DFT results

GFN1-xTB (tight binding) run on cubic TiIr7 (Fm-3m) finished: lowest q = 0 optical phonon frequency ν_opt (minus sign if imaginary) = 84.19 cm⁻¹
vdW-DF2 run on rhombohedral aluminium monoselenide (AlSe) (R-3m) finished: lowest q = 0 optical phonon frequency ν_opt (minus sign if imaginary) = 62.06 cm⁻¹
PBEsol run on tetragonal MnAu4 (I4/m) finished: lowest q = 0 optical phonon frequency ν_opt (minus sign if imaginary) = 68.90 cm⁻¹
PBEsol run on rhombohedral Ag3TaSSe3 (R3m), (0001) plane strained biaxially by -2.25% finished: lowest q = 0 optical phonon frequency ν_opt (minus sign if imaginary) = 39.81 cm⁻¹, relative permittivity εr (electronic contribution, averaged over directions) = 5.736, orientationally averaged refractive index in the long-wavelength limit = 2.395, optical birefringence (extraordinary minus ordinary) = 0.074